Compound	Space group	Case	Theory	Remark	Mean atomic volume [Å³/atom]
MgZnO2	R3m	-1.5% biaxial strain in the (0001) plane	PET-MAD-S 1.6+D3(BJ) (machine-learned potential)	-	11.5
MoNiSi	F-43m, cubic	-	DFT-PBE	-	14.7
ZrNbN2	Pmma	-	DFT-PBEsol	-	11.1
La2LiNiSb4	P-4m2, tetragonal	-	DFT-PBEsol	-	24.0
ThCr2Si2-type As2BaNi2	-	[110] axis strained uniaxially by +1.2%	MACE-MPA-0 (machine-learned potential)	-	20.2
AlC2CuO6	R-3, rhombohedral	under biaxial strain of -0.75% in the (0001) plane	WC	-	8.9
hafnium ditelluride (HfTe2)	P-3m1, trigonal	-	PBE+D3(BJ)	-	28.4
C2Ge3Si3Sn2	R3m, rhombohedral	under biaxial strain of -2.4% in the (0001) plane	SevenNet-l3i5 (machine-learned potential)	doubtful: it relaxed to a cell whose proportions differ from the given one's by over 8%	18.8